LDA predicts that a parallel bilayer of GaSe sliding from AbbA BccB to AbbA CaaC stacking (under a vertical pressure of 8 GPa, sites lettered from the bottom, anions in capitals) (remark: the same calculation in r2SCAN+rVV10 missed its lab check) has a width of a shear domain wall (Frenkel-Kontorova model) of 1.73 nm.